{"compound": "NiNb3F18", "space_group": "P321", "system": "(10-10) surface", "method": "HSE06, as a correction to r2SCAN+rVV10", "E_vac − E_VBM (HSE06) [eV]": 11.69, "E_vac − E_CBM (HSE06, most stable face) [eV]": 8.40}
{"compound": "(001) beta-germanium diselenide surface", "method": "HSE06, as a correction to r2SCAN+rVV10", "E_vac − E_VBM (HSE06) [eV]": 6.34, "HSE06 electron affinity [eV]": 3.90}
{"compound": "Ti2Tc2O11", "space_group": "R-3m", "system": "(0001) surface", "method": "HSE06, as a correction to r2SCAN+rVV10", "E_vac − E_VBM (HSE06) [eV]": 8.64, "E_vac − E_CBM (HSE06, most stable face) [eV]": 5.42}
{"compound": "(111) Ag₂CdSiTeS₃ surface", "space_group": "Cm, monoclinic", "method": "HSE06, as a correction to r2SCAN+rVV10", "remark": "a learned potential puts a cut that couldn't be used 0.06 J/m² lower", "E_vac − E_VBM (HSE06) [eV]": 5.77, "E_vac − E_CBM (HSE06, most stable face) [eV]": 4.26}